{"formula": "ordered Ga0.5Al0.5As", "sg": "Cm, no. 8", "xc": "DFT-PBE", "atomic volume [Å3/atom]": 24}
{"formula": "Ge3C", "sg": "R3m", "case": "(11-20) surface, 7.3 Å film", "xc": "DFT-PBE", "ionisation energy [eV]": 4.2}
{"formula": "(11-20)-oriented ZnSnN2 surface", "sg": "P3m1, no. 156", "case": "3.4 Å film", "xc": "DFT-r2SCAN", "remark": "doubtful: it includes the strain energy of another functional's geometry", "specific surface energy [J m-2]": 1.2}
{"formula": "(11-20)-oriented Nb3CN2 surface", "sg": "P-6m2, no. 187", "case": "9.0 Å film", "xc": "DFT-PBE", "electron work function [eV]": 4.0}
{"formula": "BaSc4Si3", "sg": "P4/mmm, no. 123", "case": "neutral native silicon interstitial (Si_i), 32-atom cell, from the pure elements", "xc": "DFT-r2SCAN", "formation enthalpy [eV]": -1.1}
{"formula": "TaVO5", "sg": "P21/m", "case": "(010) surface, 7.5 Å film", "xc": "DFT-PBE", "ionisation energy [eV]": 6.7}
{"formula": "ZrOsP", "sg": "P31m, no. 157", "case": "sulfur replacing phosphorus (S_P) (next to 6 Os and 3 Zr), 1 in 9", "xc": "DFT-PBEsol", "remark": "doubtful: the average over energy may be far from the value at the Fermi level itself, and can even change the other way", "D(E) averaged from about 0.4 eV below to about 0.4 eV above EF [states/eV per atom]": 0.461}
{"formula": "Ga6AlAs6Sb", "sg": "P1", "case": "neutral Ga vacancy (site 2 of 6), 28-atom cell", "xc": "DFT-PBEsol", "average outward movement of the atoms coordinating the defect site [angstrom]": -0.282, "displacement d_max of the most displaced host atom [angstrom]": 0.331}
{"formula": "hcp Cd", "case": "substitutional indium (In_Cd), 1 in 36", "xc": "DFT-PBE", "D(E) averaged from about 0.4 eV below to about 0.4 eV above EF [states/eV per atom]": 0.290}
{"formula": "GeS", "case": "neutral germanium on the sulfur site (Ge_S) in a sheet, 32-atom cell", "xc": "HSE06@PBE", "electron affinity χ [eV]": 4.0}
{"formula": "(0 0 1)-oriented ordered Hf0.5Ti0.5Si2 surface", "sg": "C2/m, no. 12", "case": "12.8 Å film", "xc": "DFT-r2SCAN", "D(E) averaged from about 0.2 eV below to about 0.2 eV above EF [states/eV per atom]": 0.306}
{"formula": "(0 0 1)-oriented YNbO4 surface", "sg": "P2/c, no. 13", "case": "10.5 Å film", "xc": "DFT-PBE", "remark": "doubtful: it includes the strain energy of another functional's geometry", "specific surface energy [J m-2]": 0.8}
{"formula": "BeZn3O4", "sg": "Cm, no. 8", "xc": "DFT-PBE", "K0 [GPa]": 137}
{"formula": "In", "case": "(001)-oriented film, about 12 Å thick, with Mg for the outermost In", "xc": "DFT-PBEsol", "theoretical band gap [eV]": 0.0}
{"formula": "beta-TeO2", "sg": "Pbca, no. 61", "case": "2D sheet, 2 layers", "xc": "DFT-r2SCAN", "ionisation energy [eV]": 6.1}
{"formula": "Cs3Mg3Br7Cl2", "sg": "C2/m, no. 12", "xc": "DFT-r2SCAN", "formation energy per atom [eV/atom]": -2.1}